Calculated properties

Calculations on a substitutional I impurity at the Te site (site 2 of 3) in W₄Se₅Te₃ (P3m1) (11.1% I) with PBE+D3(BJ) (remark: doubtful) yield an average distance from the dopant site to its 3 nearest neighbors of 2.796 Å.

Calculations on a substitutional F impurity at the O site in InCu₃O₂ (R3̄m) (1 in 8) with PBEsol yield an average distance from the dopant site to its 3 nearest neighbors of 2.532 Å and a lattice volume change on a per-atom basis of -1.759 %.

Calculations on Cl substituting for O (site 4 of 4) in Ge3SiO8 (P2/m) (12.5% Cl) with r2SCAN yield an average distance from the dopant site to its 3 nearest neighbors of 2.562 Å and a lattice volume change on a per-atom basis of 27.89 %.

With r2SCAN, we obtain for a substitutional P impurity at the O site (next to 1 Hf and 2 Ti) in Hf₃Ti₃N₄O₆ (Amm2) (1 in 18) (remark: doubtful: the cells may differ in a second way, such as a distortion that only some of them made, so their differences needn't come from the stated change) an average distance from the dopant site to its 3 nearest neighbors of 2.135 Å.

With rev-vdW-DF2, we obtain for a substitutional Br impurity at the Te site in SnPtS₂Te₂ (P2/m) (25% Br) (remark: doubtful) an average distance from the dopant site to its 3 nearest neighbors of 2.875 Å.